First-principles data

PBEsol on HSE06 geometries predicts that a copper atom occupying a titanium lattice site in anatase TiO2 (charge -1, spin 1, about D2d symmetry, nucleus: Ti with 6 O at 1.90 to 2.01 Å, 3.01 Å from the atom with the most spin, mean of 4 alike) (remark: hardly checked against measurements for such a metal) has an isotropic HFCC of titanium-47 of 0.66 MHz and an axial component of the ⁴⁷Ti hyperfine tensor, (A∥ − a_iso)/2 of 0.21 MHz.